Simulation summary

With TASK, we obtain for LiOsAs2O6 [R3, No. 146] a total magnetic moment per atom of 0.30 μB per atom.
With PBEsol, we obtain for Zr2VN3 [Immm, No. 71] (+1% uniaxial strain along [100]) a total magnetic moment per atom of 0.19 μB per atom.
With r2SCAN+rVV10, we obtain for NbMn2Te6 [C2/m] (-0.8% biaxial strain in the (010) plane) a total magnetic moment per atom of 0.53 μB per atom.
With OFR2, we obtain for MnAg2Sn [Fm-3m] (on the lattice of MnPd2Sn) a total magnetic moment per atom of 1.01 μB per atom.